1. ScTiSb (P4/nmm, #129): r2SCAN+rVV10 D_calc 5.72 g cm⁻³, energy above the convex hull of competing phases -25 meV/atom, crystal binding energy relative to isolated atoms 4.81 eV atom⁻¹, DOS at the Fermi level 0.73 per eV per atom
2. VNi2Pt (P4/mmm): r²SCAN D_calc 12.23 g cm⁻³, crystal binding energy relative to isolated atoms 5.24 eV atom⁻¹, DOS at the Fermi level 1.029 per eV per atom
3. Ho2Ni3Ga5 (Cmc21, #36): r²SCAN D_calc 8.89 g cm⁻³, energy above the convex hull of competing phases 48 meV/atom, DOS at the Fermi level 0.42 per eV per atom
4. Pr2NCl3 (Ibam, #72): r2SCAN+rVV10 D_calc 4.69 g cm⁻³
5. α′-gallium(III) sulfide (Cc, #9): r2SCAN+rVV10 D_calc 3.65 g cm⁻³, energy above the convex hull of competing phases -36 meV/atom, crystal binding energy relative to isolated atoms 3.87 eV atom⁻¹ [measured: density = 3.7 g/cm³, cohesive energy = 3.92 eV per atom (heats of formation)]
6. La5RuPb3 (P63/mcm, #193): r²SCAN D_calc 8.03 g cm⁻³, energy above the convex hull of competing phases 52 meV/atom, crystal binding energy relative to isolated atoms 4.50 eV atom⁻¹, DOS at the Fermi level 0.79 per eV per atom
7. Y6WO12 (R-3, #148): r2SCAN+rVV10 D_calc 5.94 g cm⁻³, energy above the convex hull of competing phases -10 meV/atom, crystal binding energy relative to isolated atoms 7.29 eV atom⁻¹ [measured: Y6WO12 (Fm-3m): density = 6000 kg/m³]
8. MnFeAl (Pnma, #62): r²SCAN D_calc 5.80 g cm⁻³, energy above the convex hull of competing phases 25 meV/atom, crystal binding energy relative to isolated atoms 4.04 eV atom⁻¹, DOS at the Fermi level 0.45 per eV per atom
9. dolomite-type MgSn(BO3)2: r2SCAN+U D_calc 4.51 g cm⁻³, energy above the convex hull of competing phases -22 meV/atom
10. SrMg2Sb2 (P-3m1, #164): r2SCAN+rVV10 D_calc 4.20 g cm⁻³, energy above the convex hull of competing phases -121 meV/atom, crystal binding energy relative to isolated atoms 3.17 eV atom⁻¹ [measured: density = 4.2 g/cm³ (Al2CaSi2 type, X-ray density)]
11. CuMn31N32 (I4/mmm, #139): r²SCAN D_calc 6.27 g cm⁻³, energy above the convex hull of competing phases 19 meV/atom, crystal binding energy relative to isolated atoms 4.57 eV atom⁻¹, DOS at the Fermi level 0.27 per eV per atom
12. AgCdGaSe3 (Cm): r2SCAN+rVV10 D_calc 5.65 g cm⁻³, energy above the convex hull of competing phases 26 meV/atom, crystal binding energy relative to isolated atoms 3.17 eV atom⁻¹
13. LaMgH5 (Cmcm, #63): r²SCAN D_calc 4.04 g cm⁻³, energy above the convex hull of competing phases 19 meV/atom, crystal binding energy relative to isolated atoms 2.96 eV atom⁻¹
14. CdBeS2 (Pna21, #33): r2SCAN+rVV10 D_calc 4.08 g cm⁻³, energy above the convex hull of competing phases 25 meV/atom, crystal binding energy relative to isolated atoms 3.83 eV atom⁻¹
15. sodalite-type Ca4Al6O12Te: r²SCAN D_calc 2.77 g cm⁻³, energy above the convex hull of competing phases -5 meV/atom, crystal binding energy relative to isolated atoms 6.09 eV atom⁻¹
16. Bi2FeO6 (P42/mnm, #136): r2SCAN+U D_calc 8.03 g cm⁻³, energy above the convex hull of competing phases 65 meV/atom, DOS at the Fermi level 0.20 per eV per atom